{"formula": "LaP3O9·3H2O", "sg": "P-6", "xc": "r2SCAN+rVV10", "calculated band gap [eV]": 6.0}
{"formula": "AlCu₂BS₄", "sg": "I4̄", "xc": "HSE06", "calculated band gap [eV]": 3.0}
{"formula": "Al₈Cr₄Nd", "sg": "I4/mmm", "xc": "r2SCAN", "remark": "4f levels left out", "calculated band gap [eV]": 0.0}
{"formula": "GaInSeS₂", "sg": "R3m", "xc": "HSE06", "calculated band gap [eV]": 0.9}
{"formula": "VMn₂Ge", "sg": "I4/mmm", "xc": "r2SCAN", "calculated band gap [eV]": 0.0}
{"formula": "Ge₄As₂Te₇", "sg": "R3̄m", "xc": "HSE06", "calculated band gap [eV]": 0.3}
{"formula": "La₃TlO₆", "sg": "Cmc2₁", "xc": "an optimally tuned hybrid with spin-orbit coupling", "calculated band gap [eV]": 3.7}
{"formula": "Cu₃LiSi", "sg": "Cmcm", "xc": "r2SCAN", "calculated band gap [eV]": 0.0}
{"formula": "zinc aluminate spinel", "xc": "an optimally tuned hybrid with spin-orbit coupling", "calculated band gap [eV]": 7.5}
{"formula": "orthorhombic perovskite erbium aluminate", "xc": "HSE06", "remark": "4f levels left out", "calculated band gap [eV]": 7.8}
{"formula": "Ni₉ZnO₁₀", "sg": "P1̄", "xc": "HSE06", "calculated band gap [eV]": 4.1}
{"formula": "TaFeB3", "sg": "Cmcm", "xc": "r2SCAN", "calculated band gap [eV]": 0.0}
{"formula": "TiPb₃O₅", "sg": "Pmmn", "xc": "r2SCAN+rVV10", "calculated band gap [eV]": 2.7}
{"formula": "SnInCuSe₄", "sg": "I4̄", "xc": "HSE06", "calculated band gap [eV]": 1.3, "observed": "SnInCuSe4 (tetragonal): band gap = 0.71 eV"}
{"formula": "Ti4TaC4", "sg": "I4/m", "xc": "r2SCAN", "calculated band gap [eV]": 0.0}
{"formula": "Al₂Mg₂Se₄S", "sg": "P3̄m1", "xc": "HSE06", "calculated band gap [eV]": 2.4}
{"formula": "VZrI₆", "sg": "P3̄1m", "xc": "HSE06", "calculated band gap [eV]": 2.1}
{"formula": "ordered ZnTe₀.₅Se₀.₅", "sg": "P4̄m2", "xc": "GW (G₀W₀@HSE06)", "calculated band gap [eV]": 2.4, "observed": "ZnTe0.5Se0.5 (alloy, F-43m): band gap = 2.3 eV"}
{"formula": "SnZrF₆", "sg": "P2/c", "xc": "HSE06", "calculated band gap [eV]": 5.0}
{"formula": "Al₂ScCON", "sg": "R3̄m", "xc": "HSE06", "calculated band gap [eV]": 1.1}
{"formula": "FeMnY₂O₆", "sg": "P2₁/c", "xc": "r2SCAN+U", "calculated band gap [eV]": 1.0}
{"formula": "UThC₂", "sg": "R3̄m", "xc": "r2SCAN", "calculated band gap [eV]": 0.0}
{"formula": "PbGa₂Te", "sg": "I4̄2d", "xc": "r2SCAN+rVV10", "calculated band gap [eV]": 0.0}
{"formula": "Zr2Co17", "sg": "R-3m", "xc": "r2SCAN", "calculated band gap [eV]": 0.0}
{"formula": "SrLaZnRuO6", "sg": "Pc", "xc": "HSE06", "calculated band gap [eV]": 2.8}
{"formula": "Sb₃Se₄", "sg": "C2/m", "xc": "optB86b-vdW", "calculated band gap [eV]": 0.0}
{"formula": "Al₁₂Fe", "sg": "Im3̄", "xc": "r2SCAN", "calculated band gap [eV]": 0.0}
{"formula": "ZnCoMg", "sg": "Imma", "xc": "r2SCAN", "calculated band gap [eV]": 0.0}
{"formula": "ordered ZnTe₀.₂₅Se₀.₇₅", "sg": "R3m", "xc": "HSE06", "calculated band gap [eV]": 1.5}
{"formula": "spinel cobalt gallate", "xc": "HSE06", "calculated band gap [eV]": 3.6, "observed": "band gap = 3.55 eV (spinel)"}
{"formula": "famatinite Cu₃SbS₄", "sg": "I4̄2m", "xc": "HSE06", "calculated band gap [eV]": 0.4, "observed": "band gap = 0.74 eV (famatinite, 298 K)"}
{"formula": "Cu₃Ho₂RbS₅", "sg": "Cmcm", "xc": "HSE06", "remark": "4f levels left out", "calculated band gap [eV]": 2.4}